Simulation summary

Li4Zr3O8 in P2/c
functional: DFT-r2SCAN
V/N: 10.8 Å³/atom

Ba1 Cu1 Sc1 Te3 in Cmcm, No. 63, (001) surface plane
functional: r2SCAN+rVV10
surface energy γ: 0.59 J/m2

Pb2 Se5 in P1, No. 1, Na at an interstitial site (Na_i)
functional: the study of a defect (r2SCAN+rVV10, against HSE06's band edges)
defect formation energy at mid-gap under the most favorable growth conditions: 0.42 eV
midgap interstitial formation energy E_form relative to the elemental phase: -1.63 eV

CrB-type HfAl
functional: DFT-PBEsol
rigidity modulus: 78 GPa
Young's modulus E: 193 GPa